compound & space group & system & method & remark & result \\
\hline
bare Ag(111) & - & ordered monolayer of the sulfonic acid C6H6O3S (R-SO3H → RSO3* + ½ H2, R = phenyl), 3.97 molecules per nm², 2 per cell & optB88-vdW on rev-vdW-DF2 geometries & not checked against measurements; noisy by about 0.05 eV & work function of the uncoated surface 4.81 eV \\
monoclinic HfO2 & - & Lu–Sc complex (Lu_Hf–Sc_Hf), charge -1, spin 1/2, about C1 symmetry, nucleus: Hf with 7 O at 2.03 to 2.27 Å, 3.87 Å from the atom with the most spin & hybrid DFT (HSE06) & this charge is never the stable one; the isotropic part lacks core polarization & isotropic ¹⁷⁷Hf hyperfine coupling a -2.16 MHz; axial ¹⁷⁷Hf hyperfine coupling b (A∥ = a + 2b) 0.04 MHz \\
pristine (001) facet of C54-type TiSi2 & - & surface Ti atom (bonded to 8 Si, and to Cl of the adsorbate; 0.1 Å above the adsorbate-free surface's top heavy atom; one of 2 alike) beside reacted SOCl2 (split into S (on Si and Ti), O (on Si and Ti) and 2 × Cl (on Ti)), 0.64 nm⁻² coverage & r2SCAN ΔSCF on r2SCAN+rVV10 geometries & its lab check passed, but had no case like this; the thin slab distorts; the surface is metastable, as it has a lower form; its calibration, in a metal, may not carry over; other products may be lower & core-level Ti 2p3/2 binding energy (from the Fermi level, calibrated to one measured line) 454.22 eV \\
α-Al2O3 & R-3c & C on O's site next to C on O's site, charge +1, spin 1/2, about C1 symmetry, nucleus: Al with 5 O at 1.86 to 1.98 Å and 1 C at 2.04 Å, 2.04 Å from the atom with the most spin & hybrid DFT (HSE06) & the isotropic part lacks core polarization & principal ²⁷Al hyperfine value (smallest in size) 63.0 MHz; principal ²⁷Al hyperfine value (middle in size) 63.4 MHz; principal ²⁷Al hyperfine value (largest in size) 79.9 MHz \\
(110)-oriented silicon in which every top surface atom carries one H atom & - & etch step (*Si)(*SiH)2Si• + CF4(g) → (*Si)(*SiH)2SiF + CF3(g) (the dangling bond taking F from CF4), 1.25 nm² supercell & r2SCAN+rVV10 & its k-points omit Γ, so the gap may be too wide & highest occupied level of the slab (before the step, relative to vacuum) -5.07 eV; lowest unoccupied level of the slab (before the step, relative to vacuum) -3.87 eV; highest occupied level of the slab (after the step, with any gaseous product gone, relative to vacuum) -5.45 eV \\
amorphous In-Zn oxide (In:Zn = 2:1) & - & O atom (bonded to 2 In and 1 Zn; to 2 In and 2 Zn without the defect; 2.56 Å from the defect) at an O vacancy (charge +2; the missing O was bonded to 2 In and 1 Zn; nearest metals In at 2.1 Å, Zn at 2.4 Å, In at 3.0 Å, Zn at 3.0 Å and In at 3.2 Å) & DFT (r2SCAN) & such values missed their lab check; a learned potential made the glass; includes a lasting rearrangement of the glass & quadrupole coupling C_Q of ¹⁷O 5.53 MHz; field-gradient asymmetry η 0.68 \\
amorphous SiO2 on β-Ga2O3(-201) & - & Si atom (bonded to 4 O at 1.60 to 1.74 Å; 2.9 Å from the defect's centre; 0.3 Å into the amorphous SiO2 from the interface) at an O vacancy (charge 0; 1.3 Å into the amorphous SiO2 from the interface) in a stack & r2SCAN ΔSCF on HSE06 geometries & atoms' shifts narrowly missed their lab check; one small model of the interface; the frozen core made Si's shifts 12% too large in test molecules & core-level Si 2p binding-energy shift (relative to the mean line inside the amorphous SiO2 without the defect) 0.30 eV \\
(100)-oriented Si0.5Ge0.5 with a bare surface (tilted dimers, p(2×2) superstructure) & - & C atom (in C4H10AlO; bonded to 3 H and C; one of 2 alike) of reacted AlMe2(OiPr) (split into C4H10AlO (on Ge and Si) and CH3 (on Si)), 0.82 nm⁻² coverage & PBEsol ΔSCF on r2SCAN+rVV10 geometries & not checked against measurements; one random arrangement of the alloy; other products may be lower & core-level C 1s binding-energy shift (relative to C bonded to 3 H and C in gaseous AlMe2(OiPr)) -0.07 eV \\
Ta4N5 & I4/m & Ir on N's site, the lowest of the inequivalent sites & optB86b-vdW on r2SCAN geometries & not checked against measurements & solution energy (against bulk Ir and N2) 4.20 eV \\
In2O3 (bixbyite), (111) surface, no adsorbates & - & ligand transfer O* + SiF4 → O-SiF3* + F*, which hands F to a top In atom (originally bonded to 5 O), surface unit cell of 1.78 nm² & r2SCAN+rVV10 & the saddle covers only a later part of the step & zero-point correction to the activation barrier (from the adsorbed state) -0.02 eV; zero-point correction to the transition-state energy (relative to the separated reactants) 0.01 eV \\
reaction Rh(C2H4)2(acac)* → Rh(C2H4)2* + acac* on Rh(111) precovered with 10.2 Si per nm² & - & 1.57 nm² cell, acac: acetylacetonate & harmonic transition-state theory on r2SCAN+rVV10//rev-vdW-DF2 & the same calculation in rev-vdW-DF2 missed its lab check on clean surfaces' barriers; the surface itself rearranges; a bond is so stretched that an adsorbate may be little more than its pieces; an adsorbed state may be short-lived; the saddle has no imaginary mode on a rigid slab; the slab's lower magnetic state isn't used; may be too fast, as any rise to the separated fragments isn't counted & log10 of the forward rate constant in s⁻¹ (200 °C) 11.3; log10 of the forward rate constant in s⁻¹ (300 °C) 11.6; log10 of the forward rate constant in s⁻¹ (400 °C) 11.8 \\
hexagonal La2O3 & - & Al-on-La substitution (Al_La) & DD-RSH-CAM & - & highest stable charge 3 e; lowest stable charge -1 e \\
AlN & - & O–H complex (O_N–H_i), total magnetic moment 0 μB for q = +2 and 1 μB for q = +1, metastable configuration at q = +2 & hybrid DFT (HSE06) & one charge is never the lowest (negative U); the pair isn't bound at some charges; one vibration describes it poorly; from an extrapolated curve; such values missed their lab check & Huang Rhys factor (charge +1, from the geometry of charge +2) 37 \\
amorphous In-Ga-Zn oxide (In:Ga:Zn = 5:1:3) & - & O atom (bonded to 1 In and 3 Zn; 2.97 Å from the defect) at an O vacancy holding one H (charge +1; as H on metal; the missing O was bonded to 2 In and 2 Zn; nearest metals Zn at 1.8 Å, In at 2.2 Å, In at 2.2 Å, Zn at 2.9 Å and Zn at 3.5 Å) & DFT (r2SCAN) & such values missed their lab check; a learned potential made the glass & quadrupole coupling C_Q of ¹⁷O 3.47 MHz; field-gradient asymmetry η 0.46 \\
c-BAs & - & Pd-on-B substitution (Pd_B) & r2SCAN with HSE06 band edges & unreliable, as a larger cell changes the relaxation energy greatly & relaxation energy (electron capture at charge +1) 0.14 eV; mean phonon energy (electron capture at charge +1) 46 meV \\
ZnSe & - & vacancy on the Se sublattice (V_Se), M_tot = 1 μ_B at q = +1, M_tot = 0 μ_B at q = 0 & DD-r2SCAN & one charge is never the lowest (negative U); one vibration describes it poorly; such barriers missed their lab check, and real ones can be far lower & classical capture barrier from the configuration-coordinate curves (electron capture at charge +1) 0.05 eV \\
GaN & - & B–N complex (B_Ga–N_i), defect charge +3, Cs point symmetry & DFT (r2SCAN) & - & mean distance from N to 2 N neighbours (for the defect's N) 1.321 Å; mean distance from B to 3 N neighbours (for the defect's B) 1.461 Å; net spin moment 0 μB \\
an N vacancy near the interface of Al2O3 on Al0.25Ga0.75N(0001) & - & 0.9 Å into the Al0.25Ga0.75N from interface 2, the N face, (000-1), of Al0.25Ga0.75N against Al2O3, at a site bonded to 1 Al + 3 Ga & DFT (r2SCAN) & one site in one model; shallow levels aren't counted; the defect moves or rebonds away from this site; includes a wider rearrangement of the stack & stable charge with the Fermi level at the VBM of Al0.25Ga0.75N 3 e; stable charge with the Fermi level at the CBM of Al0.25Ga0.75N 1 e \\
HfB2 & P6/mmm & vacancy-mediated Cr diffusion, Hf-site substitutional–vacancy pair, vacancy also on the Hf site & RPBE on r2SCAN geometries & not checked against measurements; activation energies built on it missed their lab check & migration barrier (within the (001) plane) 5.38 eV; upper bound on the migration barrier (in all three dimensions) 8.31 eV; top of the highest hop in which the guest moves (above the lowest guest-vacancy pair) 3.47 eV \\
gaseous Ni(EtCp)2 & - & name: bis(ethylcyclopentadienyl)nickel & binary-encounter-Bethe (BEB) theory on G0W0 levels//ωB97X-D3(BJ) & not checked against measurements & electron-impact ionization rate coefficient (Maxwellian electrons, kT = 2 eV) 1.8e-15 m³/s; electron-impact ionization rate coefficient (Maxwellian electrons, kT = 3 eV) 1.1e-14 m³/s; electron-impact ionization rate coefficient (Maxwellian electrons, kT = 5 eV) 5.9e-14 m³/s; electron-impact ionization rate coefficient (Maxwellian electrons, kT = 10 eV) 2.8e-13 m³/s \\
Zr–O bond cleavage in Zr(OH)3-OZr(OH)3 (a cluster model of ZrO2) by HF2⁻ in aqueous solution & - & 4 additional explicit water molecules, 1 M etchant, pathway in which the metal first binds the incoming group & PBE0-D3(BJ)/SMD//B3LYP-D4 & this method missed its lab check; the change with temperature is unreliable; the metal has fewer neighbors than in many solids, so may react far more easily than its film; the metal may hold too few waters; ωB97M-V's barriers on metals are below measured ones; forms with a further bridge, which can be much lower, were left out & log10 of the Eyring rate per bond in s⁻¹ (80 °C, 1 mol/L of etchant) 4.8 \\
a Si vacancy near the interface of Al2O3 on Si(001) & - & 0.2 Å into the Si from interface 1, the upper (001) face of Si against Al2O3, at a site bonded to 2 O + 2 Si & TASK & one site in one model; includes a wider rearrangement of the stack; the carrier is trapped on other atoms nearby; its rebonding leaves an atom further out short of a bond; not converged with the cell's size; the same calculation in HSE06 missed its lab check & effective correlation energy U (charge -1) -0.24 eV \\
BiSbTe3 & P2/m & Li-on-Sb substitution (Li_Sb), chemically ordered alloy & r2SCAN+rVV10 with HSE06 band edges & a further charge may be stable; this method missed its lab check & highest stable charge 0.00 e; lowest stable charge -2 e \\
the gas-phase protolysis SiH3N(CH3)2 + PH3 → CH3N(CH3)SiH2PH2 + H2 & - & - & ωB97X-D3(BJ) & - & activation entropy at 298 K and 1 bar (from separated reactants, singlet path) -166.4 J/(mol K); zero-point contribution to the activation enthalpy (from separated reactants, singlet path) 5.0 kJ/mol \\